| formula | space group | case | theory | remark | Seebeck coefficient at 900 K (doping 1e+18 per cm³) [μV/K] | Seebeck coefficient at 900 K (doping 1e+19 per cm³) [μV/K] | Seebeck coefficient at 900 K (doping 1e+20 per cm³) [μV/K] | Seebeck coefficient at 900 K (doping 1e+21 per cm³) [μV/K] |
|---|---|---|---|---|---|---|---|---|
| Cd4 Na1 P3 | #166 | mobile holes (h⁺) | r²SCAN + SOC | The undoped crystal's own electrons and holes change the coefficient by 10 μV/K or more up to 10¹⁸ per cm³ at 600 K and up to 10¹⁹ at 900 K, and the second set's often at heavier doping and lower temperature too. Those values, of which some even have their sign reversed, hang on the gap, and on giving electrons and holes the same relaxation time. r2SCAN usually makes a gap too narrow. HSE06 gives these bands a gap of 0.65 eV | -132 | 269 | 246 | 108 |